DFT (r2SCAN) gives FeIrRh3 (Cm) (remark: not the ground state) a computed band gap of 0.00 eV. hybrid DFT (HSE06) gives WRu3Ge4 (R3) a computed band gap of 0.00 eV. WC predicts that ordered Mg0.25Zn0.75S0.75Se0.25 (P3m1) (constrained to the CdZn3S3Se lattice) has a computed smallest direct gap of 1.419 eV. HISS predicts that ordered Zn0.25Cd0.25Hg0.5Te (P-42m) has a computed band gap of 1.11 eV.